First-principles data

According to HSE06 ΔSCF on r²SCAN+rVV10 geometries, a surface Hf atom (bonded to 6 O, and to O of the adsorbate; 1.6 Å below the adsorbate-free surface's top heavy atom) beside the adsorbed product of the step O-AlMeCl* + H2O → O-AlCl(OH)* + CH4 (earlier: AlMe2Cl monomer binds at O-H and loses Me as CH4) on hydroxylated monoclinic HfO2(-111), with 2.3 terminal OH and 2.3 bridging OH per nm² (coverage 0.76 per nm²) (remark: its lab check passed, but had no case like this; its calibration, in a metal, may not carry over; the product may have lower forms; less sure for a transition metal in a compound) has a core-level Hf 4f7/2 binding energy (from the vacuum level of the adsorbate-free surface, calibrated to one measured line) of 21.55 eV.